Relaxed structures from a DFT study of vanadium (V, which isn't a vacancy) on In's site in InP (F-43m)

They can include metastable forms and reference structures, such as a clean host or a free molecule. Learned potentials proposed many of the starting structures, and made any amorphous part.

A periodic cell (In127P128V, net moment 2 μB), relaxed in HSE06:
256
Lattice="-11.8044 11.8044 11.8044 11.8044 -11.8044 11.8044 11.8044 11.8044 -11.8044" pbc="T T T"
In 11.805 8.879 -8.878
In 8.879 11.806 -8.879
P 7.377 7.377 -7.377
P 13.274 7.395 -7.395
P 10.33 10.33 -7.38
P 7.395 13.274 -7.395
In 5.901 5.901 -5.901
In 11.803 5.912 -5.912
In 8.854 8.854 -5.905
In 5.912 11.804 -5.912
P 7.373 4.424 -4.424
P 13.278 4.433 -4.433
P 4.424 7.373 -4.424
P 10.328 7.378 -4.427
P 7.378 10.328 -4.427
P 4.433 13.279 -4.433
In 11.804 2.955 -2.955
In 8.851 5.901 -2.951
In 14.756 5.903 -2.952
In 5.901 8.852 -2.952
In 11.804 8.853 -2.951
In 2.955 11.805 -2.955
In 8.853 11.804 -2.951
In 5.903 14.756 -2.953
In 5.896 2.948 -2.947
In 17.709 2.95 -2.949
In 2.948 5.897 -2.947
In 2.95 17.709 -2.95
P 7.377 1.475 -1.475
P 13.278 1.477 -1.477
P 19.184 1.474 -1.474
P 4.409 4.41 -1.469
P 10.328 4.427 -1.476
P 16.231 4.426 -1.476
P 1.475 7.378 -1.475
P 7.371 7.371 -1.474
P 13.28 7.377 -1.475
P 4.427 10.329 -1.476
P 10.327 10.327 -1.474
P 1.477 13.279 -1.477
P 7.377 13.281 -1.475
P 4.426 16.232 -1.476
P 1.474 19.184 -1.474
P 1.399 1.399 -1.399
V -0.001 -0.001 -0.001
In 5.901 0 0.001
In 11.804 0 0
In 17.707 0 0
In 2.925 2.925 -0.001
In 8.853 2.951 0
In 14.755 2.951 0
In 0 5.901 0.001
In 5.892 5.892 0.001
In 11.804 5.902 0
In 8.849 8.849 0
In 2.951 8.854 0
In 0 11.804 0
In 5.902 11.804 0
In 2.951 14.755 0
In 0 17.707 0
P 1.398 -1.399 1.399
P -1.399 1.399 1.399
P 7.377 -1.475 1.475
P 13.278 -1.477 1.477
P 19.184 -1.474 1.475
P 4.424 1.474 1.475
P 10.329 1.477 1.477
P 16.23 1.475 1.475
P 1.474 4.425 1.475
P 7.376 4.426 1.477
P 13.279 4.427 1.477
P -1.475 7.378 1.475
P 4.426 7.377 1.477
P 10.328 7.377 1.476
P 1.477 10.33 1.478
P 7.377 10.328 1.476
P -1.478 13.279 1.478
P 4.427 13.28 1.476
P 1.475 16.23 1.475
P -1.475 19.184 1.474
In 5.896 -2.948 2.948
In 2.925 -0.001 2.925
In -0.001 2.925 2.926
In 17.712 2.948 2.948
In -2.948 5.897 2.948
In 2.948 17.712 2.948
In 11.805 -2.955 2.955
In 17.709 -2.95 2.95
In 8.853 0 2.951
In 14.755 0 2.951
In 5.899 2.95 2.95
In 11.803 2.955 2.955
In 2.95 5.9 2.95
In 8.852 5.903 2.953
In 14.757 5.901 2.952
In 0 8.853 2.952
In 5.903 8.853 2.953
In 11.804 8.853 2.951
In -2.955 11.805 2.955
In 2.954 11.804 2.955
In 8.853 11.804 2.951
In -0.001 14.755 2.952
In 5.901 14.757 2.952
In -2.95 17.709 2.95
P 7.373 -4.424 4.424
P 13.278 -4.433 4.434
P 4.409 -1.47 4.41
P 10.328 -1.476 4.427
P 16.231 -1.477 4.426
P 1.474 1.474 4.425
P 7.377 1.476 4.426
P 13.279 1.476 4.427
P -1.47 4.41 4.41
P 4.427 4.427 4.428
P 10.329 4.433 4.433
P 16.235 4.424 4.424
P -4.424 7.373 4.424
P 1.476 7.377 4.426
P 7.38 7.38 4.431
P 13.28 7.378 4.428
P -1.477 10.329 4.427
P 4.433 10.33 4.434
P 10.329 10.329 4.427
P -4.434 13.279 4.434
P 1.476 13.28 4.427
P 7.378 13.281 4.428
P -1.477 16.232 4.426
P 4.424 16.235 4.424
In 5.901 -5.901 5.902
In 11.803 -5.912 5.913
In 8.851 -2.952 5.902
In 14.756 -2.953 5.903
In 2.948 -2.948 5.897
In 0 0 5.901
In 5.892 0 5.893
In 11.804 0 5.902
In -2.948 2.948 5.897
In 2.95 2.95 5.9
In 8.852 2.953 5.903
In 14.757 2.952 5.901
In -5.902 5.901 5.902
In 0 5.892 5.893
In 5.903 5.903 5.903
In 11.804 5.912 5.912
In -2.952 8.851 5.901
In 2.952 8.853 5.904
In 8.856 8.856 5.908
In -5.913 11.804 5.913
In -0.001 11.804 5.903
In 5.912 11.805 5.912
In -2.953 14.756 5.904
In 2.951 14.757 5.902
P 7.377 -7.377 7.378
P 13.274 -7.395 7.395
P 4.424 -4.424 7.374
P 10.328 -4.428 7.379
P 1.475 -1.475 7.378
P 7.371 -1.475 7.371
P 13.28 -1.476 7.378
P -1.475 1.475 7.378
P 4.426 1.476 7.377
P 10.328 1.475 7.378
P -4.424 4.424 7.374
P 1.476 4.426 7.377
P 7.38 4.431 7.381
P 13.28 4.427 7.378
P -7.378 7.377 7.378
P -1.475 7.371 7.371
P 4.43 7.38 7.381
P 10.334 7.394 7.395
P -4.428 10.328 7.379
P 1.475 10.328 7.378
P 7.394 10.335 7.395
P -7.395 13.274 7.395
P -1.476 13.28 7.378
P 4.427 13.281 7.379
In 8.849 -0.001 8.85
In -0.001 8.849 8.85
In 11.805 -8.878 8.879
In 8.854 -5.905 8.855
In 5.901 -2.952 8.852
In 11.804 -2.951 8.854
In 2.951 0 8.854
In 0 2.951 8.854
In 5.903 2.953 8.853
In 11.804 2.951 8.853
In -2.952 5.901 8.852
In 2.953 5.903 8.853
In 8.856 5.907 8.857
In -5.905 8.854 8.855
In 5.907 8.856 8.857
In 11.803 8.878 8.879
In -8.879 11.805 8.879
In -2.952 11.804 8.854
In 2.95 11.804 8.854
In 8.878 11.803 8.879
P 10.33 -7.38 10.331
P 7.378 -4.428 10.328
P 4.427 -1.476 10.329
P 10.327 -1.475 10.327
P 1.477 1.477 10.33
P 7.377 1.475 10.329
P -1.477 4.427 10.329
P 4.433 4.433 10.33
P 10.329 4.426 10.33
P -4.428 7.378 10.328
P 1.475 7.377 10.328
P 7.394 7.394 10.335
P -7.38 10.33 10.33
P -1.475 10.327 10.327
P 4.426 10.329 10.33
P 10.404 10.404 10.405
In 8.879 -8.879 11.806
In 5.912 -5.912 11.804
In 2.955 -2.955 11.805
In 8.853 -2.951 11.805
In 0 0 11.805
In 5.902 0 11.805
In -2.955 2.955 11.805
In 2.954 2.955 11.804
In 8.853 2.951 11.805
In -5.913 5.912 11.804
In 0 5.902 11.805
In 5.912 5.912 11.805
In -8.879 8.878 11.806
In -2.951 8.853 11.805
In 2.951 8.853 11.805
In 8.878 8.878 11.804
P 7.395 -7.395 13.275
P 4.433 -4.434 13.279
P 1.477 -1.477 13.279
P 7.377 -1.476 13.281
P -1.478 1.477 13.279
P 4.427 1.476 13.28
P -4.434 4.433 13.279
P 1.476 4.427 13.28
P 7.378 4.427 13.281
P -7.395 7.394 13.275
P -1.476 7.377 13.281
P 4.427 7.378 13.281
In 5.903 -2.953 14.756
In 2.951 0 14.756
In 0 2.951 14.756
In 5.901 2.952 14.758
In -2.953 5.903 14.756
In 2.951 5.901 14.758
P 4.426 -1.477 16.232
P 1.475 1.475 16.231
P -1.477 4.426 16.232
P 4.424 4.424 16.236
In 2.949 -2.95 17.71
In -0.001 0 17.708
In -2.95 2.95 17.71
In 2.947 2.948 17.712
P 1.474 -1.474 19.185
P -1.475 1.474 19.185

A periodic cell (In127P128V, net moment 2 μB), relaxed in DD-r2SCAN (10.3% exact exchange):
256
Lattice="-11.784 11.784 11.784 11.784 -11.784 11.784 11.784 11.784 -11.784" pbc="T T T"
In 11.785 8.864 -8.864
In 8.863 11.785 -8.864
P 7.364 7.364 -7.364
P 13.251 7.382 -7.382
P 10.312 10.312 -7.367
P 7.382 13.251 -7.382
In 5.89 5.891 -5.891
In 11.783 5.902 -5.902
In 8.839 8.839 -5.895
In 5.902 11.783 -5.902
P 7.36 4.416 -4.416
P 13.255 4.426 -4.426
P 4.416 7.361 -4.416
P 10.309 7.366 -4.419
P 7.365 10.31 -4.419
P 4.425 13.256 -4.426
In 5.886 2.943 -2.942
In 17.678 2.945 -2.945
In 11.784 2.95 -2.95
In 2.942 5.887 -2.942
In 8.836 5.891 -2.946
In 14.73 5.893 -2.948
In 5.89 8.836 -2.946
In 11.783 8.838 -2.945
In 2.949 11.785 -2.95
In 8.837 11.784 -2.945
In 5.893 14.731 -2.948
In 2.944 17.679 -2.945
P 7.365 1.473 -1.472
P 13.255 1.475 -1.475
P 19.151 1.472 -1.472
P 4.401 4.402 -1.467
P 10.311 4.419 -1.473
P 16.203 4.418 -1.474
P 1.472 7.365 -1.472
P 7.358 7.358 -1.472
P 13.257 7.365 -1.473
P 4.419 10.311 -1.473
P 10.309 10.309 -1.472
P 1.474 13.256 -1.475
P 7.364 13.258 -1.473
P 4.418 16.204 -1.474
P 1.471 19.151 -1.472
P 1.394 1.395 -1.395
V -0.001 0 0
In 5.89 0 0
In 11.783 0 0
In 17.676 0 0
In 2.92 2.92 -0.001
In 8.838 2.946 0
In 14.729 2.946 0
In -0.001 5.891 0
In 5.881 5.882 0.001
In 11.783 5.892 0
In 2.946 8.838 0
In 8.833 8.834 0
In -0.001 11.784 0
In 5.891 11.784 0
In 2.946 14.73 0
In -0.001 17.677 0
P 1.394 -1.395 1.395
P -1.395 1.395 1.395
P 7.365 -1.473 1.473
P 13.255 -1.475 1.475
P 19.151 -1.472 1.472
P 4.416 1.472 1.472
P 10.312 1.475 1.475
P 16.202 1.472 1.473
P 1.471 4.417 1.472
P 7.364 4.418 1.474
P 13.256 4.419 1.474
P -1.473 7.365 1.473
P 4.418 7.364 1.474
P 10.31 7.365 1.473
P 1.474 10.312 1.475
P 7.364 10.31 1.473
P -1.475 13.256 1.475
P 4.419 13.257 1.474
P 1.472 16.203 1.473
P -1.472 19.151 1.472
In 5.886 -2.943 2.943
In 17.678 -2.945 2.945
In 2.92 -0.002 2.92
In 8.838 0 2.946
In 14.729 0 2.946
In -0.002 2.92 2.92
In 5.889 2.945 2.945
In 17.681 2.943 2.943
In -2.943 5.887 2.943
In 2.944 5.889 2.945
In 8.837 5.893 2.948
In 14.731 5.891 2.947
In 0 8.838 2.946
In 5.893 8.837 2.948
In 11.784 8.838 2.946
In 8.837 11.784 2.946
In -0.001 14.73 2.946
In 5.89 14.732 2.947
In -2.946 17.679 2.945
In 2.942 17.681 2.943
In 11.784 -2.95 2.95
In 11.783 2.95 2.95
In -2.951 11.785 2.95
In 2.949 11.783 2.95
P 7.36 -4.416 4.417
P 13.255 -4.426 4.426
P 4.401 -1.467 4.402
P 10.311 -1.474 4.42
P 16.203 -1.474 4.419
P 1.471 1.472 4.417
P 7.364 1.474 4.419
P 13.256 1.474 4.42
P -1.468 4.402 4.402
P 4.419 4.42 4.42
P 10.312 4.426 4.426
P 16.207 4.416 4.417
P -4.417 7.361 4.417
P 1.474 7.364 4.419
P 7.367 7.368 4.424
P 13.257 7.366 4.42
P -1.474 10.311 4.42
P 4.425 10.312 4.426
P 10.311 10.311 4.419
P -4.426 13.256 4.426
P 1.473 13.257 4.42
P 7.365 13.258 4.42
P -1.475 16.204 4.419
P 4.416 16.207 4.417
In 5.89 -5.891 5.891
In 11.783 -5.902 5.902
In 2.942 -2.943 5.887
In 8.836 -2.947 5.891
In 14.73 -2.948 5.893
In -0.001 0 5.891
In 5.881 0.001 5.882
In 11.783 0 5.892
In -2.943 2.943 5.887
In 2.944 2.945 5.89
In 8.837 2.948 5.893
In 14.731 2.947 5.891
In -5.892 5.891 5.891
In 0 5.882 5.882
In 5.892 5.893 5.893
In 11.784 5.902 5.902
In -2.947 8.836 5.891
In 2.947 8.837 5.893
In 8.841 8.841 5.898
In -5.903 11.783 5.902
In -0.001 11.784 5.892
In 5.902 11.785 5.902
In -2.948 14.731 5.893
In 2.946 14.732 5.891
P 7.364 -7.364 7.365
P 13.251 -7.382 7.382
P 4.416 -4.416 7.361
P 10.309 -4.42 7.366
P 1.472 -1.473 7.366
P 7.358 -1.472 7.358
P 13.257 -1.473 7.365
P -1.473 1.473 7.366
P 4.418 1.474 7.365
P 10.31 1.473 7.365
P -4.417 4.416 7.361
P 1.474 4.418 7.365
P 7.367 4.423 7.368
P 13.257 4.42 7.366
P -7.365 7.364 7.365
P -1.472 7.358 7.358
P 4.423 7.368 7.368
P 10.316 7.382 7.382
P -4.42 10.31 7.366
P 1.472 10.31 7.365
P 7.382 10.317 7.382
P -7.383 13.251 7.382
P -1.473 13.258 7.365
P 4.419 13.258 7.366
In 8.839 -5.895 8.839
In 5.89 -2.947 8.836
In 11.783 -2.946 8.838
In 2.946 0 8.839
In 8.833 -0.001 8.834
In 0 2.946 8.839
In 5.893 2.948 8.838
In 11.784 2.946 8.838
In -2.947 5.891 8.836
In 2.947 5.893 8.838
In 8.841 5.897 8.842
In -5.895 8.839 8.839
In -0.001 8.834 8.834
In 5.897 8.841 8.842
In -2.946 11.784 8.838
In 2.945 11.784 8.838
In 11.785 -8.864 8.864
In 11.782 8.864 8.864
In -8.864 11.785 8.864
In 8.863 11.783 8.864
P 10.312 -7.367 10.312
P 7.365 -4.42 10.31
P 4.419 -1.474 10.311
P 10.309 -1.472 10.309
P 1.474 1.475 10.312
P 7.364 1.473 10.311
P -1.474 4.419 10.311
P 4.425 4.426 10.312
P 10.311 4.418 10.312
P -4.42 7.366 10.31
P 1.472 7.365 10.311
P 7.382 7.382 10.317
P -7.368 10.312 10.312
P -1.472 10.309 10.309
P 4.418 10.311 10.312
P 10.389 10.389 10.389
In 8.863 -8.864 11.786
In 5.902 -5.902 11.783
In 2.949 -2.95 11.785
In 8.837 -2.946 11.784
In -0.001 0 11.784
In 5.891 0 11.784
In 8.837 2.946 11.784
In -2.951 2.95 11.785
In 2.949 2.95 11.784
In -5.903 5.902 11.783
In -0.001 5.892 11.784
In 5.902 5.902 11.785
In -2.946 8.838 11.784
In 2.945 8.838 11.784
In -8.864 8.864 11.786
In 8.863 8.864 11.783
P 7.382 -7.382 13.252
P 4.425 -4.426 13.256
P 1.474 -1.475 13.256
P 7.364 -1.473 13.258
P -1.475 1.475 13.256
P 4.419 1.474 13.257
P -4.426 4.426 13.256
P 1.473 4.419 13.257
P 7.365 4.42 13.258
P -7.383 7.382 13.252
P -1.473 7.365 13.258
P 4.419 7.366 13.258
In 5.893 -2.948 14.731
In 2.946 0 14.73
In -0.001 2.946 14.73
In 5.89 2.947 14.732
In -2.948 5.893 14.731
In 2.946 5.891 14.732
P 4.418 -1.474 16.204
P 1.472 1.473 16.203
P -1.475 4.418 16.204
P 4.416 4.416 16.208
In 2.944 -2.945 17.679
In -0.001 0 17.677
In -2.946 2.945 17.679
In 2.942 2.943 17.682
P 1.471 -1.472 19.151
P -1.472 1.472 19.151

A periodic cell (In127P128V, net moment 2 μB), relaxed in r2SCAN:
256
Lattice="-11.8135 11.8135 11.8135 11.8135 -11.8135 11.8135 11.8135 11.8135 -11.8135" pbc="T T T"
In 11.815 8.889 -8.888
In 8.888 11.815 -8.888
P 7.382 7.383 -7.383
P 13.284 7.402 -7.402
P 10.338 10.338 -7.386
P 7.402 13.284 -7.402
In 5.905 5.906 -5.906
In 11.812 5.918 -5.918
In 8.861 8.862 -5.91
In 5.917 11.813 -5.918
P 7.378 4.427 -4.427
P 13.289 4.438 -4.437
P 4.427 7.379 -4.427
P 10.335 7.384 -4.431
P 7.384 10.336 -4.431
P 4.437 13.289 -4.437
In 11.814 2.958 -2.958
In 17.723 2.952 -2.952
In 8.858 5.906 -2.954
In 14.767 5.908 -2.955
In 5.905 8.858 -2.954
In 11.813 8.86 -2.953
In 2.957 11.814 -2.958
In 8.86 11.814 -2.953
In 5.907 14.768 -2.955
In 2.952 17.723 -2.952
In 5.901 2.95 -2.95
In 2.949 5.901 -2.95
P 7.383 1.476 -1.476
P 13.288 1.479 -1.478
P 19.199 1.475 -1.475
P 4.411 4.412 -1.47
P 10.336 4.431 -1.477
P 16.244 4.429 -1.478
P 1.476 7.384 -1.476
P 7.375 7.376 -1.475
P 13.29 7.383 -1.476
P 4.43 10.337 -1.477
P 10.334 10.335 -1.475
P 1.478 13.289 -1.478
P 7.382 13.291 -1.476
P 4.429 16.244 -1.478
P 1.475 19.2 -1.475
P 1.39 1.39 -1.39
V 0 0 0
In 5.905 0 0
In 11.813 0 0
In 17.721 0 0
In 2.925 2.925 -0.002
In 8.86 2.953 0
In 14.766 2.953 0
In 0 5.905 0
In 5.895 5.896 0.001
In 11.813 5.907 0
In 2.953 8.861 0
In 8.855 8.856 -0.001
In -0.001 11.814 0
In 5.906 11.814 0
In 2.953 14.767 0
In -0.001 17.722 0
P 1.39 -1.39 1.39
P -1.39 1.39 1.39
P 7.383 -1.476 1.477
P 13.288 -1.479 1.479
P 19.199 -1.475 1.475
P 4.427 1.475 1.476
P 10.337 1.479 1.479
P 16.243 1.476 1.476
P 1.475 4.427 1.475
P 7.382 4.429 1.478
P 13.289 4.431 1.478
P -1.477 7.384 1.476
P 4.429 7.383 1.478
P 10.335 7.383 1.477
P 1.478 10.338 1.479
P 7.382 10.336 1.477
P -1.479 13.289 1.479
P 4.43 13.29 1.478
P 1.476 16.243 1.476
P -1.476 19.2 1.476
In 2.925 -0.002 2.925
In -0.002 2.925 2.925
In 11.814 -2.958 2.958
In 17.723 -2.952 2.952
In 5.901 -2.95 2.95
In 8.86 0 2.954
In 14.766 0 2.954
In 17.725 2.95 2.95
In 5.903 2.952 2.952
In 11.812 2.958 2.958
In -2.95 5.901 2.95
In 2.952 5.904 2.952
In 8.859 5.908 2.955
In 14.768 5.906 2.954
In -0.001 8.86 2.954
In 5.907 8.859 2.955
In 11.813 8.86 2.953
In -2.958 11.814 2.958
In 2.957 11.813 2.958
In 8.86 11.813 2.953
In -0.001 14.767 2.954
In 5.905 14.769 2.954
In -2.953 17.723 2.952
In 2.949 17.726 2.95
P 7.378 -4.427 4.428
P 13.289 -4.437 4.438
P 4.411 -1.471 4.412
P 10.336 -1.477 4.431
P 16.244 -1.478 4.429
P 1.475 1.475 4.428
P 7.382 1.478 4.43
P 13.289 1.477 4.431
P -1.471 4.411 4.412
P 4.43 4.431 4.431
P 10.337 4.437 4.438
P 16.248 4.427 4.427
P -4.428 7.379 4.428
P 1.477 7.383 4.429
P 7.386 7.386 4.435
P 13.291 7.384 4.431
P -1.478 10.337 4.431
P 4.437 10.338 4.438
P 10.337 10.337 4.43
P -4.438 13.289 4.438
P 1.477 13.29 4.431
P 7.384 13.291 4.431
P -1.478 16.244 4.429
P 4.427 16.248 4.428
In 5.905 -5.906 5.906
In 11.812 -5.918 5.918
In 8.858 -2.954 5.906
In 14.767 -2.955 5.908
In 2.949 -2.95 5.901
In 0 0 5.906
In 5.895 0.001 5.896
In 11.813 0 5.907
In -2.95 2.95 5.901
In 2.952 2.952 5.904
In 8.859 2.955 5.908
In 14.768 2.954 5.906
In -5.906 5.906 5.906
In 0 5.896 5.896
In 5.907 5.908 5.908
In 11.814 5.918 5.918
In -2.955 8.858 5.906
In 2.955 8.859 5.908
In 8.863 8.863 5.913
In -5.918 11.812 5.918
In -0.001 11.813 5.907
In 5.917 11.814 5.918
In -2.956 14.768 5.908
In 2.954 14.769 5.906
P 7.382 -7.383 7.383
P 13.284 -7.402 7.402
P 4.427 -4.427 7.379
P 10.335 -4.431 7.385
P 1.476 -1.476 7.384
P 7.375 -1.476 7.376
P 13.29 -1.477 7.383
P -1.477 1.476 7.384
P 4.429 1.478 7.383
P 10.335 1.477 7.383
P -4.428 4.427 7.379
P 1.477 4.429 7.383
P 7.386 4.435 7.387
P 13.291 4.431 7.385
P -7.384 7.383 7.383
P -1.476 7.376 7.376
P 4.434 7.386 7.387
P 10.342 7.402 7.402
P -4.431 10.336 7.385
P 1.476 10.336 7.383
P 7.401 10.343 7.402
P -7.402 13.284 7.402
P -1.477 13.291 7.383
P 4.43 13.291 7.385
In 11.815 -8.889 8.889
In 8.861 -5.91 8.862
In 5.905 -2.954 8.859
In 11.813 -2.953 8.86
In 2.953 0 8.861
In 8.855 -0.001 8.856
In 0 2.954 8.861
In 5.907 2.955 8.86
In 11.813 2.953 8.86
In -2.955 5.906 8.859
In 2.955 5.908 8.86
In 8.863 5.912 8.864
In -5.911 8.861 8.862
In -0.002 8.856 8.856
In 5.912 8.864 8.864
In 11.811 8.888 8.889
In -8.889 11.815 8.888
In -2.954 11.814 8.86
In 2.952 11.813 8.86
In 8.888 11.811 8.889
P 10.338 -7.386 10.338
P 7.384 -4.431 10.336
P 4.43 -1.478 10.337
P 10.334 -1.476 10.335
P 1.478 1.479 10.338
P 7.382 1.476 10.336
P -1.478 4.431 10.337
P 4.437 4.438 10.338
P 10.337 4.43 10.338
P -4.431 7.384 10.336
P 1.476 7.383 10.336
P 7.401 7.402 10.343
P -7.387 10.338 10.338
P -1.476 10.335 10.335
P 4.429 10.337 10.338
P 10.423 10.423 10.423
In 8.888 -8.889 11.816
In 5.917 -5.918 11.813
In 2.957 -2.958 11.815
In 8.86 -2.953 11.814
In -0.001 0 11.814
In 5.906 0 11.814
In -2.958 2.958 11.814
In 2.957 2.958 11.813
In 8.859 2.953 11.814
In -5.918 5.918 11.813
In -0.001 5.907 11.814
In 5.917 5.918 11.815
In -8.889 8.888 11.816
In -2.954 8.86 11.814
In 2.952 8.86 11.814
In 8.888 8.888 11.812
P 7.402 -7.402 13.284
P 4.437 -4.438 13.289
P 1.478 -1.479 13.289
P 7.382 -1.477 13.291
P -1.479 1.479 13.289
P 4.43 1.477 13.29
P -4.438 4.438 13.289
P 1.477 4.431 13.29
P 7.384 4.431 13.292
P -7.403 7.402 13.285
P -1.477 7.383 13.291
P 4.43 7.384 13.292
In 5.907 -2.955 14.768
In 2.953 0 14.767
In -0.001 2.953 14.767
In 5.905 2.954 14.769
In -2.956 5.908 14.768
In 2.954 5.906 14.769
P 4.429 -1.478 16.245
P 1.476 1.476 16.244
P -1.478 4.429 16.245
P 4.427 4.427 16.249
In 2.951 -2.952 17.724
In -0.001 0 17.722
In -2.953 2.952 17.724
In 2.949 2.95 17.726
P 1.475 -1.476 19.2
P -1.476 1.475 19.2
